When Fe2P-type Pt2Ge [P-62m, no. 189] is calculated with PET-OMat-S (machine-learned potential), the elastic stiffness coefficient c44 is 52.00 GPa, the VRH Poisson's ratio is 0.436, the polycrystalline P-wave velocity is 3.619 km s⁻¹, the aggregate shear-wave velocity V_S is 1.218 km s⁻¹ and the Debye temperature from elastic constants is 164.0 K.

We ran SevenNet-l3i5 (machine-learned potential) on CaAu2In [P6_3/mmc, no. 194] and found that its elastic stiffness coefficient c44 is 20.32 GPa, its VRH Poisson's ratio is 0.367, its polycrystalline P-wave velocity is 3.010 km s⁻¹, its aggregate shear-wave velocity V_S is 1.381 km s⁻¹ and its Debye temperature from elastic constants is 162.7 K.

We ran PET-OMat-S (machine-learned potential) on Hf6InN [R-3, no. 148] and found that its elastic stiffness coefficient c44 is 54.08 GPa, its VRH Poisson's ratio is 0.309, its polycrystalline P-wave velocity is 3.886 km s⁻¹, its aggregate shear-wave velocity V_S is 2.043 km s⁻¹ and its Debye temperature from elastic constants is 251.2 K.

When HgZn4SeTe4 [R3m, no. 160] is calculated with PET-OMat-S+D3(BJ) (machine-learned potential), the elastic stiffness coefficient c44 is 17.61 GPa, the VRH Poisson's ratio is 0.318, the polycrystalline P-wave velocity is 3.443 km s⁻¹, the aggregate shear-wave velocity V_S is 1.777 km s⁻¹ and the Debye temperature from elastic constants is 194.2 K.